Simulation summary

reaction NH2OH + SiH(SiH3)(OSiH3)2 → Si(ONH2)(SiH3)(OSiH3)2 + H2 in aqueous solution, 1 M undissociated species in pure water, implicit solvent only | ωB97M-V/C-PCM//B3LYP-D4 (remark: checked against only a few measurements) | Gibbs free energy change for the reaction at 25 °C -86.2 kJ mol⁻¹